1. gaseous IrI2⁺, triplet, cation of: iridium diiodide: ωB97X-D3(BJ) (remark: a ground state's spin is unsure) vibrational zero-point energy 0.037 eV
2. gaseous W(CO)4(OH2)⁻, doublet, anion of: aquatetracarbonyltungsten: ωB97X-D3(BJ) vibrational zero-point energy 1.543 eV
3. gaseous SnMe(NMe2)2⁺, singlet, cation of: bis(dimethylamido)(methyl)tin: ωB97X-D3(BJ) vibrational zero-point energy 5.508 eV
4. gaseous Ti(NMe2)(OH)3, name: (dimethylamido)trihydroxotitanium: ωB97X-D3(BJ) vibrational zero-point energy 3.287 eV
5. gaseous TiF4(C2H4)⁺, doublet, in loosely held pieces, cation of: (ethylene)tetrafluorotitanium: ωB97X-D3(BJ) vibrational zero-point energy 1.651 eV
6. gaseous CaBr2, name: calcium dibromide: ωB97X-D3(BJ) vibrational zero-point energy 0.039 eV
7. gaseous MoCp⁻, septet, anion of: (cyclopentadienyl)molybdenum: ωB97X-D3(BJ) vibrational zero-point energy 2.234 eV
8. gaseous HfBr⁺, singlet, cation of: hafnium monobromide: ωB97X-D3(BJ) vibrational zero-point energy 0.020 eV, ω_harm 323 cm⁻¹
9. gaseous ZrCp(NMe2)3⁻, doublet, anion of: (cyclopentadienyl)tris(dimethylamido)zirconium: ωB97X-D3(BJ) (remark: the ion is at best metastable) vibrational zero-point energy 8.835 eV
10. gaseous SbCl2I, name: dichloroiodoantimony: ωB97X-D3(BJ) vibrational zero-point energy 0.083 eV
11. gaseous Cu(OiPr)⁻, doublet, anion of: isopropoxocopper: ωB97X-D3(BJ) vibrational zero-point energy 2.622 eV
12. gaseous C2F2⁻, doublet, anion of: difluoroacetylene: ωB97X-D3(BJ) vibrational zero-point energy 0.286 eV
13. gaseous GeHMeCl⁺, singlet, cation of: chlorohydrido(methyl)germanium: ωB97X-D3(BJ) vibrational zero-point energy 1.241 eV, harmonic frequency of the softest vibrational mode 27 cm⁻¹, max. harmonic vib. freq. 3197 cm⁻¹
14. gaseous YH, name: yttrium monohydride: ωB97X-D3(BJ) vibrational zero-point energy 0.094 eV, ω_harm 1524 cm⁻¹
15. gaseous tBu-dad⁺, doublet, cation of: 1,4-di-tert-butyl-1,4-diazabutadiene: ωB97X-D3(BJ) (remark: the ion is at best metastable) vibrational zero-point energy 7.812 eV
16. gaseous MoF5, name: molybdenum pentafluoride: ωB97X-D3(BJ) vibrational zero-point energy 0.304 eV, harmonic frequency of the softest vibrational mode 65 cm⁻¹, max. harmonic vib. freq. 785 cm⁻¹
17. gaseous CrO2(NH2)2, name: diamidodioxochromium: ωB97X-D3(BJ) (remark: a structure keeps a stray imaginary mode) vibrational zero-point energy 1.579 eV
18. gaseous ZnCl2(CO)⁺, doublet, cation of: carbonyldichlorozinc: ωB97X-D3(BJ) vibrational zero-point energy 0.265 eV, harmonic frequency of the softest vibrational mode 50 cm⁻¹, max. harmonic vib. freq. 2393 cm⁻¹
19. gaseous Te(iPr)F, name: fluoro(isopropyl)tellurium: ωB97X-D3(BJ) vibrational zero-point energy 2.614 eV
20. gaseous Zr(OMe)2⁺, doublet, cation of: dimethoxozirconium: ωB97X-D3(BJ) vibrational zero-point energy 2.289 eV
21. gaseous tBu-dad⁻, doublet, anion of: 1,4-di-tert-butyl-1,4-diazabutadiene: ωB97X-D3(BJ) vibrational zero-point energy 7.739 eV
22. gaseous Zn(nBu)⁻, singlet, anion of: butylzinc: ωB97X-D3(BJ) vibrational zero-point energy 3.254 eV
23. gaseous TaCl4(O2CH)⁺, doublet, cation of: tetrachloro(formato)tantalum: ωB97X-D3(BJ) vibrational zero-point energy 0.809 eV
24. gaseous CrH⁻, quintet, anion of: chromium monohydride: ωB97X-D3(BJ) (remark: a ground state's spin is unsure) vibrational zero-point energy 0.086 eV, ω_harm 1386 cm⁻¹
25. gaseous In(OEt), name: ethoxoindium: ωB97X-D3(BJ) vibrational zero-point energy 1.886 eV
26. gaseous SeMeCl⁺, doublet, cation of: chloro(methyl)selenium: ωB97X-D3(BJ) vibrational zero-point energy 1.048 eV, harmonic frequency of the softest vibrational mode 132 cm⁻¹, max. harmonic vib. freq. 3185 cm⁻¹
27. gaseous Si(NCO)3⁺, singlet, cation of: tris(isocyanato)silicon: ωB97X-D3(BJ) vibrational zero-point energy 1.202 eV
28. gaseous MoSCl3⁺, singlet, cation of: trichlorosulfidomolybdenum: ωB97X-D3(BJ) vibrational zero-point energy 0.184 eV, harmonic frequency of the softest vibrational mode 127 cm⁻¹, max. harmonic vib. freq. 679 cm⁻¹
29. gaseous SiH2(NMe2)2, name: bis(dimethylamino)silane: ωB97X-D3(BJ) vibrational zero-point energy 5.003 eV
30. gaseous SiF2(OtBu)⁻, singlet, anion of: (tert-butoxo)difluorosilicon: ωB97X-D3(BJ) vibrational zero-point energy 3.576 eV
31. gaseous Ir(O2CH)2, name: bis(formato)iridium: ωB97X-D3(BJ) vibrational zero-point energy 1.339 eV
32. gaseous TeH(tBu)⁺, doublet, cation of: (tert-butyl)hydridotellurium: ωB97X-D3(BJ) vibrational zero-point energy 3.496 eV